Simulation summary

Within r2SCAN+U, a neutral vacant vanadium site (Va_V) in gallium vanadium oxide (Ga₄V₂O₉) (space group No. 12) (V-rich chemical potentials) is found to have a formation energy of 5.84 eV.

Within r²SCAN, a neutral vacant Cd site (Va_Cd) in tricadmium silicate (space group No. 129) (Cd-rich chemical potentials) is found to have a formation energy of 5.19 eV.

Within r²SCAN, a neutral Mg vacancy in LaMg5Ir2 (space group Immm) (Mg-rich) is found to have a formation energy of 1.43 eV.

A neutral O vacancy in Ti2V4O9 (space group P-3c1) (O-rich) was studied in r²SCAN, where its formation energy equals 6.01 eV.

A neutral vacant O site (Va_O) in zirconium titanium oxide (ZrTi₂O₆) (space group No. 1) (O-rich chemical potentials) was studied in r2SCAN+U, where its formation energy equals 5.32 eV.

A neutral vacant O site (Va_O) in copper nickel oxide (CuNi₂O₄) (space group No. 2) (O-rich chemical potentials) was studied in r²SCAN, where its formation energy equals 2.07 eV.

A neutral Cu vacancy in CuAu (space group Imma) (Cu-rich) was studied in r²SCAN, where its formation energy equals 0.45 eV.

Within r²SCAN, a neutral vacant Sn site (Va_Sn) in ZrNiAl-type SnPdLa (Sn-rich chemical potentials) is found to have a formation energy of 2.24 eV.

A neutral vacant N site (Va_N) in terbium niobium nitride (TbNb₂N₄) (space group No. 63) (N-rich chemical potentials) was studied in r²SCAN, where its formation energy equals 2.57 eV.

Within r2SCAN+rVV10, a neutral Cu vacancy in Cu2HgSnTe4 (space group I-42m) (Cu-rich) is found to have a formation energy of 0.28 eV.

A neutral Cu vacancy in Cu2CdSiSe4 (space group Pmn21) (Cu-rich) was studied in r²SCAN, where its formation energy equals 0.11 eV.

A neutral vacant Mo site (Va_Mo) in ferric molybdate (space group No. 60) (Mo-rich chemical potentials) was studied in r2SCAN+U, where its formation energy equals 10.05 eV.

A neutral N vacancy in NaZr3N4 (space group Pm-3m) (N-rich) was studied in r²SCAN, where its formation energy equals 2.17 eV.

Within r²SCAN, a neutral Ag vacancy in Ag2HgSe2 (space group C2/m) (Ag-rich) is found to have a formation energy of 0.94 eV.

Within r²SCAN, a neutral vacant O site (Va_O) in palladium dioxide (space group No. 164) (O-rich chemical potentials) is found to have a formation energy of 1.78 eV.

A neutral vacant N site (Va_N) in scandium hafnium tantalum nitride (Sc₂HfTaN₄) (space group No. 187) (N-rich chemical potentials) was studied in r²SCAN, where its formation energy equals 3.71 eV.

Within r²SCAN, a neutral vacant Au site (Va_Au) in intermetallic NaAuIn₂ (space group No. 63) (Au-rich chemical potentials) is found to have a formation energy of 1.39 eV.

A neutral O vacancy in ScTaO4 (space group Cmmm) (O-rich) was studied in r²SCAN, where its formation energy equals 6.89 eV.

Within r²SCAN, a neutral Mg vacancy in Mg2Pt3Sn2 (space group R3m) (Mg-rich) is found to have a formation energy of 1.66 eV.

A neutral vacant Os site (Va_Os) in intermetallic PaOs (space group No. 63) (Os-rich chemical potentials) was studied in r²SCAN, where its formation energy equals 1.78 eV.

A neutral vacant O site (Va_O) in SmHO (space group No. 216) (O-rich chemical potentials) was studied in r²SCAN, where its formation energy equals 6.66 eV.

A neutral vacant Sn site (Va_Sn) in intermetallic Cs₃AgSn₄ (space group No. 59) (Sn-rich chemical potentials) was studied in r2SCAN+rVV10, where its formation energy equals 1.79 eV.

A neutral vacant Ge site (Va_Ge) in HgAg₂GeTe₄ (space group No. 82) (Ge-rich chemical potentials) was studied in r2SCAN+rVV10, where its formation energy equals 1.75 eV.

Within r²SCAN, a neutral O vacancy in Ba8Nb7O24 (space group P3m1) (O-rich) is found to have a formation energy of 4.86 eV.